{"compound": "AgAu2SF2", "space_group": "Immm", "method": "DFT (PBEsol)", "remark": "doubtful: the cell and its end members may not have kept one structure", "mixing energy relative to Ag3SF2 and Au3SF2 in the Immm structure [meV/atom]": 43.26}
{"compound": "AgAu5S2F4", "space_group": "C2/m", "method": "DFT (PBEsol)", "remark": "doubtful: the cell and its end members may not have kept one structure", "mixing energy relative to Ag3SF2 and Au3SF2 in the Immm structure [meV/atom]": 12.96}